We ran r2SCAN+U+rVV10 on MgMn3NCl5 (space group P21/m) and found that its maximum on-site magnetic moment is 4.31 Bohr magnetons, its magnetization is 0.00 T and its magnetic energy difference ΔE = E_other − E_FM (lowest-energy other order) is -148 meV per magnetic atom.

We ran r²SCAN on Ti5ZnSb2 (space group I4/mcm) and found that its cell volume per atom is 17.6 Å3/atom.

When Sr2MnTeO6 (space group R-3) is calculated with r2SCAN+U, the computed band-gap energy is 1.72 eV.

We ran HSEsol on LuRbI₄ (space group P2/c, monoclinic) and found that its formation energy per atom is -1.54 eV atom⁻¹.

We ran r2SCAN+rVV10 on tetragonal spinel Mn₂CoO₄ and found that its maximum on-site magnetic moment is 3.28 Bohr magnetons, its magnetization is 0.79 T, its absolute value of the spin polarization at E_F is 100 % and its magnetic energy difference ΔE = E_other − E_FM (lowest-energy other order) is -117 meV per magnetic atom. When Mn2CoO4 (spinel) is measured, the saturation moment per atom is 0.014 μB (4 K).

When CrCs₂Cl₄F₂ (space group C2/m, monoclinic) is calculated with a test of r2SCAN+U+rVV10's magnetic order (no splitting calculated), the HSE06 mean altermagnetic band splitting is 0.000 eV.

We ran r2SCAN+rVV10 on PdCa₃Br₄ (space group P3̄m1, trigonal) (remark: the crystal is unstable) and found that its ΔE for Br(s) release is 2.47 eV per Br atom.

We ran HSE on Ta₃Ac₂K₃O₁₂ (space group R3, rhombohedral) and found that its formation energy per atom is -2.87 eV atom⁻¹.

When CuSi₂P₃ (space group P3₁, trigonal) is calculated with r²SCAN, the formation energy per atom is -0.27 eV atom⁻¹.

We ran r2SCAN+rVV10 on La2SnCl2 (space group P-3m1) and found that its density ρ is 5.09 g cm⁻³, its energy above the convex hull of competing phases is 24 meV per atom and its atomisation energy per atom is 4.87 eV atom⁻¹.

When LiRuSn4 (space group I4/mcm) is calculated with r²SCAN, the formation energy per atom is -0.23 eV atom⁻¹.

We ran r²SCAN on PdHf (space group Pnma, orthorhombic) and found that its density ρ is 12.79 g cm⁻³, its energy above the convex hull of competing phases is 18 meV per atom, its atomisation energy per atom is 5.90 eV atom⁻¹ and its density of states at the Fermi level is 0.68 per eV per atom.

We ran r²SCAN on Rh₂RuCaSi₂ (space group Imma, orthorhombic) and found that its density ρ is 7.00 g cm⁻³, its atomisation energy per atom is 5.60 eV atom⁻¹ and its density of states at the Fermi level is 0.36 per eV per atom.

When CaLi₄As₂ (space group R3̄m, rhombohedral) is calculated with r2SCAN+rVV10, the cell volume per atom is 17.8 Å3/atom.

We ran r2SCAN+U on CsCoO(BO3) (space group P1) and found that its density ρ is 3.59 g cm⁻³ and its energy above the convex hull of competing phases is 163 meV per atom.

We ran r²SCAN on AlCuSe₂ (space group P4̄2c, tetragonal) and found that its magnetic moment is 0.00 μ_B/atom.